## interstitially incorporated K in amorphous HfAl2O5, in charge state +1, mean value across supercells
DFT-r2SCAN results
remark: a learned potential made the glass
q_Bader(K) at the starting point of migration: 0.81 e
net spin moment at the start of migration: 0.0 μ_B
minimum K–neighbour separation at the beginning of the migration path: 2.43 Å
elastic strain energy of the glass network at the start of migration: 0.38 eV

## tungsten disilicide (I4/mmm), K diffusion by exchange with a vacancy, Si-site substitutional–vacancy pair, vacancy also on the Si site
DFT-r2SCAN results
Bader charge of K in the lowest-energy configuration: 0.46 e
K magnetic moment in the lowest-energy configuration: 0 μ_B
ground-state relaxation volume: 8.7 Å^3
minimum K-W distance in the ground state: 2.41 Å
minimum K-Si distance in the ground state: 2.66 Å

## rhodium aluminide (Pm-3m), K diffusion by exchange with a vacancy, Al-site substitutional–vacancy pair, vacancy also on the Al site
DFT-r2SCAN results
Bader charge of K in the lowest-energy configuration: 0.53 e
K magnetic moment in the lowest-energy configuration: 0 μ_B
ground-state relaxation volume: 6.9 Å^3
minimum K-Rh distance in the ground state: 2.63 Å
minimum K-Al distance in the ground state: 3.02 Å